First-principles data

## amorphous indium gallium oxide with an atomic In:Ga ratio of 1:5, O atom (bonded to 3 Ga; 3.67 Å from the defect) at interstitial H (charge -1; as a hydroxyl; nearest metals Ga at 2.6 Å, In at 2.7 Å, Ga at 2.8 Å, Ga at 2.9 Å and Ga at 3.2 Å)
HSE06 on r2SCAN geometries results
remark: such values missed their lab check; a learned potential made the glass; metals trap two of the electrons, and in HSE06 such forms are almost never as stable as charge +1; includes a lasting rearrangement of the glass
quadrupole coupling C_Q of ¹⁷O: 4.42 MHz